Calculations on Ni2InSeS2 (Cc) with r2SCAN meta-GGA yield a mean Bader basin volume (Ni) of 13.6 Å³, a mean Bader basin volume (In) of 19.3 Å³, a mean Bader basin volume (Se) of 26.9 Å³ and a mean Bader basin volume (S) of 24.1 Å³.
With r²SCAN+rVV10, we obtain for lithium hexahydroxoplatinate(IV) (P3̄, trigonal) a shear modulus of 32.7 GPa, a Young's modulus of 81.0 GPa, a Poisson ratio of 0.24, a density of 4.74 g/cm³, a hydrostatic bulk modulus of 51.2 GPa and a universal anisotropy index of 0.18.
Calculations on LiBiZnF₆ (P3̄1c, trigonal) with r2SCAN meta-GGA yield a hole mass (in the ab plane) of 1.6 m_e and a hole mass (along c) of 1.0 m_e.
With r²SCAN+U, we obtain for Li₄Cu₃Mn(PO₄)₄ (Pm, monoclinic) an other spins edge below the valence band top of 1.10 eV and an other spins edge above the conduction band bottom of 3.44 eV.